Simulation summary

[r²SCAN+rVV10] m-ZrO2 (110) slab in vacuum (P21/c, 8 cation layers), with 3 NH3 taken up on each face per 39 Å² cell (remark: not checked against measurements): longitudinal surface stress along the 5.29 Å edge of the surface cell (negative if compressive) = -0.47 N/m, transverse surface stress (90° to the 5.29 Å cell axis, tensile > 0) = 0.54 N/m, absolute off-diagonal component of the surface stress tensor, with one axis along the 5.29 Å cell edge = 0.18 N/m